Q: What does MACE-MPA-0 (machine-learned potential) give for a Se dopant on a S site (site 4 of 8) in SnWTa₂S₈ (space group P1) (1 in 16) (remark: doubtful: it includes the strain energy of another functional's geometry)?
A: The substitution energy E_sub is 0.22 eV.

Q: What does MACE-MPA-0 (machine-learned potential) give for W substituting for In in Pd3In (space group Pm-3m) (1 in 8)?
A: The substitution energy E_sub is 0.72 eV.

Q: What does SevenNet-l3i5 (machine-learned potential) give for an As dopant on a S site in Ag₄TeO₄S (space group P2₁3) (1 in 4)?
A: The substitution energy E_sub is 1.39 eV.

Q: What does BLYP give for a B dopant on a Si site (next to 4 Si) in GeSi₂ (space group Pmna) (1 in 16) (remark: doubtful: it includes the strain energy of another functional's geometry)?
A: The substitution energy E_sub is 0.85 eV.